{"compound": "FeTa2Te6", "space_group": "P21/m", "method": "r2SCAN+rVV10", "theoretical density [g cm⁻³]": 7.97, "decomposition energy (negative if stable) [meV/atom]": 42, "E_coh per atom [eV atom⁻¹]": 4.35, "density of states at the Fermi level [per eV per atom]": 0.28}
{"compound": "NaLaV2O5F", "space_group": "Pmma", "method": "r2SCAN", "theoretical density [g cm⁻³]": 5.27, "decomposition energy (negative if stable) [meV/atom]": 51, "E_coh per atom [eV atom⁻¹]": 5.95, "density of states at the Fermi level [per eV per atom]": 0.38}
{"compound": "BeCN₂", "space_group": "I-42d, No. 122", "method": "r2SCAN+rVV10", "theoretical density [g cm⁻³]": 2.18, "decomposition energy (negative if stable) [meV/atom]": 76, "E_coh per atom [eV atom⁻¹]": 5.86}
{"compound": "Ga2GeSb", "space_group": "Cm", "method": "r2SCAN+rVV10", "theoretical density [g cm⁻³]": 5.53, "decomposition energy (negative if stable) [meV/atom]": 43, "E_coh per atom [eV atom⁻¹]": 3.29, "density of states at the Fermi level [per eV per atom]": 0.19}
{"compound": "LiV₂S₄", "space_group": "P-3m1, No. 164", "system": "no spin", "method": "r2SCAN", "theoretical density [g cm⁻³]": 3.50, "E_coh per atom [eV atom⁻¹]": 4.37, "density of states at the Fermi level [per eV per atom]": 0.699}
{"compound": "Si₂O₃NH", "space_group": "P3₁, No. 144", "method": "r2SCAN+rVV10", "theoretical density [g cm⁻³]": 2.55, "decomposition energy (negative if stable) [meV/atom]": 3, "E_coh per atom [eV atom⁻¹]": 5.87}
{"compound": "InTaF₆", "space_group": "R-3, No. 148", "method": "r2SCAN", "theoretical density [g cm⁻³]": 5.23, "decomposition energy (negative if stable) [meV/atom]": -65, "E_coh per atom [eV atom⁻¹]": 5.06}
{"compound": "Al₂Ge₂O₇", "space_group": "P-1, No. 2", "method": "r2SCAN", "theoretical density [g cm⁻³]": 5.18, "decomposition energy (negative if stable) [meV/atom]": 33, "E_coh per atom [eV atom⁻¹]": 5.64}
{"compound": "Co₁₃Pt₃", "space_group": "Pmm2, No. 25", "method": "r2SCAN", "theoretical density [g cm⁻³]": 12.01, "decomposition energy (negative if stable) [meV/atom]": 24, "E_coh per atom [eV atom⁻¹]": 4.97, "density of states at the Fermi level [per eV per atom]": 0.69}
{"compound": "YTiO₃", "space_group": "Cc, No. 9", "method": "r2SCAN+U", "theoretical density [g cm⁻³]": 4.81, "decomposition energy (negative if stable) [meV/atom]": 43}
{"compound": "Sr₂RuO₅", "space_group": "C2, No. 5", "method": "r2SCAN", "theoretical density [g cm⁻³]": 5.62, "decomposition energy (negative if stable) [meV/atom]": -1, "E_coh per atom [eV atom⁻¹]": 5.19}
{"compound": "BaCu₄N₂", "space_group": "P1, No. 1", "method": "r2SCAN", "theoretical density [g cm⁻³]": 6.40, "decomposition energy (negative if stable) [meV/atom]": 147, "E_coh per atom [eV atom⁻¹]": 4.03, "density of states at the Fermi level [per eV per atom]": 0.34}
{"compound": "FeNiB", "space_group": "P4/nbm, No. 125", "method": "r2SCAN", "theoretical density [g cm⁻³]": 7.85, "decomposition energy (negative if stable) [meV/atom]": 32, "E_coh per atom [eV atom⁻¹]": 5.40, "density of states at the Fermi level [per eV per atom]": 0.47}
{"compound": "HfZrSnO₅", "space_group": "R-3m, No. 166", "method": "r2SCAN+rVV10", "theoretical density [g cm⁻³]": 7.19, "decomposition energy (negative if stable) [meV/atom]": 234, "E_coh per atom [eV atom⁻¹]": 6.80}
{"compound": "Zn3MoO6", "space_group": "Pna21", "method": "r2SCAN+rVV10", "theoretical density [g cm⁻³]": 5.91, "decomposition energy (negative if stable) [meV/atom]": 48, "E_coh per atom [eV atom⁻¹]": 4.65}
{"compound": "YMo₂Mn", "space_group": "I4/mmm, No. 139", "method": "r2SCAN", "theoretical density [g cm⁻³]": 7.48, "decomposition energy (negative if stable) [meV/atom]": 239, "E_coh per atom [eV atom⁻¹]": 4.45, "density of states at the Fermi level [per eV per atom]": 0.73}
{"compound": "ZnGaPO", "space_group": "P3, No. 143", "method": "r2SCAN+rVV10", "theoretical density [g cm⁻³]": 4.84, "decomposition energy (negative if stable) [meV/atom]": 95, "E_coh per atom [eV atom⁻¹]": 3.80}
{"compound": "NaCl-type LiI", "experiment": "density = 4.061 g/cm³ (single crystal, 298 K), cohesive energy = 128.5 kcal/mol", "method": "r2SCAN+rVV10", "theoretical density [g cm⁻³]": 4.19, "decomposition energy (negative if stable) [meV/atom]": -938, "E_coh per atom [eV atom⁻¹]": 2.90}
{"compound": "AuSbO₄", "space_group": "C2/c, No. 15", "method": "r2SCAN", "theoretical density [g cm⁻³]": 8.06, "E_coh per atom [eV atom⁻¹]": 3.74}
{"compound": "Ba₆SrI₁₄", "space_group": "R-3, No. 148", "method": "r2SCAN", "theoretical density [g cm⁻³]": 4.49, "decomposition energy (negative if stable) [meV/atom]": 18, "E_coh per atom [eV atom⁻¹]": 3.56}
{"compound": "RbNaCoMnSe₃", "space_group": "Cmc2₁, No. 36", "method": "r2SCAN", "theoretical density [g cm⁻³]": 4.00, "decomposition energy (negative if stable) [meV/atom]": 222, "E_coh per atom [eV atom⁻¹]": 3.26, "density of states at the Fermi level [per eV per atom]": 0.36}
{"compound": "Mg₇Al₂₂O₄₀", "space_group": "Cm, No. 8", "method": "r2SCAN", "theoretical density [g cm⁻³]": 3.61, "decomposition energy (negative if stable) [meV/atom]": 41, "E_coh per atom [eV atom⁻¹]": 6.19}
{"compound": "Ta₂NO₇", "space_group": "P-1, No. 2", "method": "r2SCAN+rVV10", "theoretical density [g cm⁻³]": 6.56, "decomposition energy (negative if stable) [meV/atom]": 37, "E_coh per atom [eV atom⁻¹]": 6.37}
{"compound": "Fe₂Ni₂Ir", "space_group": "Pmmm, No. 47", "method": "r2SCAN", "theoretical density [g cm⁻³]": 11.64, "decomposition energy (negative if stable) [meV/atom]": 51, "E_coh per atom [eV atom⁻¹]": 5.26, "density of states at the Fermi level [per eV per atom]": 0.53}